DFT results

VWN$_2$ (P$\bar{6}$2m) / revTPSS / density of states within about 0.4 eV of the Fermi energy: 0.498 states/eV per atom
Hg$_2$OTe (Cm) / r²SCAN / density of states within about 0.4 eV of the Fermi energy: 0.102 states/eV per atom / highest Γ-point phonon frequency of the simulation cell: 392.6 cm-1
Rh$_3$PdPt$_2$O$_6$ (C2/m) / r²SCAN / density of states within about 0.4 eV of the Fermi energy: 0.162 states/eV per atom / highest Γ-point phonon frequency of the simulation cell: 685.7 cm-1 / ΔE$_{mix}$ vs. R$\bar{3}$m RhPdO$_2$ and R$\bar{3}$m RhPtO$_2$: 1.789 meV/atom
TiZn$_5$ (P2/m) / PBEsol / density of states within about 0.4 eV of the Fermi energy: 0.454 states/eV per atom
ZrV$_5$Ga$_2$N$_2$ (Amm2) / r²SCAN / density of states within about 0.4 eV of the Fermi energy: 0.745 states/eV per atom / highest Γ-point phonon frequency of the simulation cell: 612.6 cm-1 / ΔE$_{mix}$ vs. Cmcm Zr$_3$GaN and Cmcm V$_3$GaN: 58.02 meV/atom
Ni2PtAg3Bi6 (R-3) / HSE06 / density of states within about 0.4 eV of the Fermi energy: 0.306 states/eV per atom
MgOsO$_4$ (P2/c) / PBEsol / density of states within about 0.4 eV of the Fermi energy: 0.558 states/eV per atom / VRH shear modulus G: 68.30 GPa / VRH-averaged elastic modulus E: 176.6 GPa / highest Γ-point phonon frequency of the simulation cell: 831.6 cm-1 / Poisson's ratio (Voigt–Reuss–Hill average): 0.293 / isotropic aggregate V$_P$: 5.728 km s⁻¹
ordered IrSn$_{0.5}$Ge$_{0.5}$Se$_4$ (P$\bar{1}$) / LAK / density of states within about 0.4 eV of the Fermi energy: 0.591 states/eV per atom
Ta$_4$Nb$_4$Ni$_3$Pd (I4mm) / r²SCAN / density of states within about 0.4 eV of the Fermi energy: 0.803 states/eV per atom / ΔE$_{mix}$ vs. P4/nmm TaNbPd and P4/nmm TaNbNi: 12.63 meV/atom
HfScAu8Zn2 (P-1), at 3 GPa / HSE06 / density of states within about 0.4 eV of the Fermi energy: 0.278 states/eV per atom
SnWPt2S4Se4 (C2/m) / rVV10 / density of states within about 0.4 eV of the Fermi energy: 0.331 states/eV per atom / VRH shear modulus G: 26.39 GPa / VRH-averaged elastic modulus E: 66.42 GPa / highest Γ-point phonon frequency of the simulation cell: 336.1 cm-1 / Poisson's ratio (Voigt–Reuss–Hill average): 0.259
HfPtNiZn (Imm2) / r2SCAN+rVV10 / density of states within about 0.4 eV of the Fermi energy: 0.554 states/eV per atom